DFT results

HSE06 predicts that the hydrogen-calcium pair (H_i–Ca_Al) in sapphire (Al2O3) (charge +2, spin 1, about C1 symmetry, nucleus: H with 1 O at 0.99 Å, part of the defect, 6.44 Å from the atom with the most spin) has a principal ¹H hyperfine value (smallest in size) of -0.15 MHz, a principal ¹H hyperfine value (middle in size) of -0.52 MHz and a principal ¹H hyperfine value (largest in size) of 1.08 MHz.